Computed values

CCSD(T)//ωB97X-D3(BJ) predicts that the gas-phase dissociative ionization e⁻ + IrH(CO)2 → Ir(CO)2 + H⁺ + 2 e⁻ (remark: not checked against measurements; includes a large, rough spin-orbit shift) has a thermochemical threshold Eth(0 K) of 16.44 eV.
ωB97M-V//ωB97X-D3(BJ) gives the gas-phase dissociation HfI(NMe2)⁻ → HfI⁻ + NMe2 (remark: not checked against measurements) an E_diss at 0 K of 4.07 eV.
rev-vdW-DF2 gives the reaction CH3NHCH* → CH3NHC* + H* on W(110) (remark: this method missed its lab check) a reaction barrier measured from the adsorbed reactant of 0.27 eV.
LDA predicts that h-BN-like Ga0.75Sc0.25N with 25% Al substitution on the cation sublattice, layers constrained to be planar (0 GPa, Ga24Sc12Al12N48 quasirandom supercell, single configuration) (remark: not checked against measurements) has a total energy relative to the wurtzite structure of 196.8 meV per formula unit.
harmonic transition-state theory on rev-vdW-DF2 gives CH4(ads) → CH3(ads) + H(ads) on C54-TiSi2(131) (Si/Ti termination, a < b < c) (remark: this method missed its lab check on barriers) a log10 k_fwd (s⁻¹) at 200 °C of 3.7, a log10 k_fwd (s⁻¹) at 300 °C of 5.2, a log10 k_fwd (s⁻¹) at 400 °C of 6.2, a common logarithm of the rate constant of the back reaction in s⁻¹ per site, at 300 °C and unit coverages of 8.5 and a reactive sticking coefficient at 300 °C (log10) of -5.4.
RPBE + Boltzmann transport with electron-phonon scattering gives purple plague (AuAl2) in Fm-3m (remark: the same calculation in r2SCAN missed its lab check on Hall coefficients for a constant mean free path) an ordinary low-field Hall coefficient RH at 295 K (negative for electrons) of 1.77 ×10⁻¹⁰ m³/C and a Hall mobility limited by electron-phonon scattering at T = 295 K of 28 cm2/V·s.
CCSD(T)//ωB97X-D3(BJ) predicts that the ionizing collision of an electron with a free GeHI3 molecule producing GeI3 + H⁺ + 2e (remark: not checked against measurements) has a thermochemical threshold Eth(0 K) of 16.61 eV.
LAK on r2SCAN geometries predicts that an O atom (bonded to 1 Ga and 2 Zn; 3.65 Å from the defect) at interstitial H (charge +1; as a hydroxyl; nearest metals Zn at 2.4 Å, Zn at 2.5 Å, In at 2.6 Å, Ga at 2.6 Å and In at 2.7 Å) in amorphous In-Ga-Zn oxide (In:Ga:Zn = 1:3:2) (remark: such values missed their lab check; a learned potential made the glass) has a ¹⁷O quadrupolar coupling constant C_Q of 3.51 MHz.
CCSD(T)//ωB97X-D3(BJ) gives the gas-phase dissociative ionization e⁻ + IrMeCl → IrMe + Cl⁺ + 2 e⁻ (remark: not checked against measurements; a ground state's spin is unsure) a thermochemical threshold Eth(0 K) of 16.17 eV.
BEEF-vdW on rescaled rev-vdW-DF2 geometries gives N_Al in IrAl(110) (Al/Ir-terminated, site depth 4.4 Å) (N shifts off the site during geometry optimization) (remark: the same calculation in rev-vdW-DF2 missed its lab check on pure metals) a reaction energy of N-for-Al substitution by NH3 gas, with 3/2 H2(g) and solid Al as by-products of 6.13 eV.
LAK on r2SCAN geometries predicts that an O atom (bonded to 2 In and 1 Zn; 3.65 Å from the defect) at an O vacancy holding one H (charge +1; as H on metal; the missing O was bonded to 2 In and 1 Zn; nearest metals Zn at 2.1 Å, In at 2.1 Å, In at 2.1 Å, Ga at 3.0 Å and Zn at 3.5 Å) in amorphous InGaZnO4 (cooled at 3 K/ps) (remark: such values missed their lab check; a learned potential made the glass; the sign means little, as η is near 1) has a ¹⁷O quadrupolar coupling constant C_Q of -4.56 MHz.
ωB97M-V//ωB97X-D3(BJ) gives the NH2⁻ + MoOCl fragmentation channel of gas-phase MoOCl(NH2)⁻ (remark: not checked against measurements) an E_diss at 0 K of 4.63 eV.
LDA on r2SCAN geometries predicts that slip by 1/3[-1-123] on the (11-22) plane in cadmium in P63/mmc, No. 194 (remark: not checked against measurements) has a γus (normal relaxation only) of 510 mJ/m².
rev-vdW-DF2 predicts that Ti in place of one Si atom in the top plane of the Si-terminated NbSi2(10-12) surface (remark: this method missed its lab check on pure metals) has a substitution energy of Ti for Si relative to bulk Ti and bulk Si of 1.19 eV and a segregation energy E_seg with respect to the same type of site at a depth of 4.1 Å (negative if this site is favoured) of 0.22 eV.
r2SCAN predicts that S substituting for Al at the coincidence interface of Al3Sc(111) with N-terminated WC-type TaN(0001) (substituting on the most compressed Al site, one solute atom per 0.87 nm², matched at 1:4 surface cells, rotated by 0°, TaN strained by -1.6% and -1.6%) (remark: not checked against measurements; an idealized interface, with no sites tried inside the TaN) has a segregation energy from substitutional solution in the Al3Sc bulk (negative when the solute is bound) of -0.68 eV.
r2SCAN-D4//ωB97X-D3(BJ) predicts that the gas-phase dissociative ionization e⁻ + ZnEtBr → ZnEt + Br⁺ + 2 e⁻ (remark: not checked against measurements) has a thermochemical threshold Eth(0 K) of 15.89 eV.
r2SCAN+rVV10 predicts that a top Ni atom (originally bonded to 5 Cl) carrying 1 Me2amd (the surface has 1 Cl fewer; Me2amd = N,N'-dimethylacetamidinate) on NiCl2(10-14) (1.44 nm² slab cell) has a Bader net atomic charge (NAC) of Ni of 1.12 e, a sum of the Bader charges of the ligands of -0.37 e, an outward atomic displacement of Ni of 0.32 Å, a smallest bond length linking the nickel atom to the surface of 2.41 Å and a no. of Ni-surface bonds left of 4.
HSE06-D3(BJ)//r2SCAN+rVV10 gives the reaction O-H* + WF6 → O-WF5* + HF (first ligand exchange) on hydroxylated monoclinic ZrO2(-111), with 4.5 bridging OH per nm² (1.33 nm² cell) (remark: not checked against measurements; other bonds change too) a reaction energy with reactants and products at infinite separation of -2.72 eV, an energy change on going from infinitely separated reactants to surface-bound products, before any desorb of -3.28 eV and a gaseous product desorption energy of 0.56 eV.
optB88-vdW//rev-vdW-DF2 gives CH2CHCHC/Ni(111) (remark: the same calculation in rev-vdW-DF2 missed its lab check) a ΔEf [CH4(g)/H2(g) reference] of 3.85 eV.
PBE0-D3(BJ)//ωB97X-D3(BJ) predicts that the gas-phase dissociative electron attachment e⁻ + MgCp(NCO) → MgCp⁻ + NCO (remark: not checked against measurements) has a thermochemical threshold Eth(0 K) of 3.82 eV.
r2SCAN+rVV10 gives a 5-atom W cluster on a free monolayer of MoS2, with one top S in 16 missing (unreacted with the surface) (remark: this method missed its lab check; rests on an intact structure that is metastable against reacting with the surface; the flat form isn't level) an energy of the heaped or upright form less the flat-lying form of -2.51 eV.
rev-vdW-DF2 on r2SCAN+rVV10 geometries predicts that NO/porous h-BN (one molecule, free-standing monolayer, one six-atom ring removed, one H on each of the 6 pore-edge atoms) (remark: r2SCAN+rVV10 missed its lab check on the few such cases measured; the molecule can also react with the sheet; partly strain, at r2SCAN+rVV10's lattice constant) has a potential energy at the permeation saddle point relative to infinite gas–sheet separation of 1.08 eV and a ΔE‡ for passage through the sheet from the physisorption well of 1.20 eV.
HSE06 (partly with r2SCAN force constants) + T-matrix and Boltzmann transport predicts that a K dopant on a Ga site in gallium nitride (charge state -2, free-carrier scattering neglected, defect concentration 1 × 10²⁰ cm⁻³, directionally averaged) (remark: the same calculation in r2SCAN missed its lab check on dopants that give free carriers; the defect's scattering is probably a little low) has a κ_lat at 300 K with the defect modeled as a pure force-constant perturbation of 90.9 W/m-K.
r2SCAN on r2SCAN+rVV10 geometries predicts that a C atom (in C3H9Si; bonded to 3 H and Si; one of 3 alike) of the adsorbed product of the step O-H* + SiMe3Cl → O-SiMe3* + HCl on α-Al2O3 (0001) (hydroxylated, bridging OH: 15.3 nm⁻²) (adsorbed at an areal density of 0.73/nm²) (remark: the product may have lower forms) has an initial-state Bader charge of C (no core hole) of -0.71 e, a Bader atomic charge q(C) in the core-hole final state, hole charge counted of -1.39 e, a Bader electrons gained by the adsorbate upon core-hole creation (overestimates the charge transfer) of 0.10 and a full span of initial-state C 1s XPS shifts within the set of like atoms (highest − lowest) of 0.37 eV.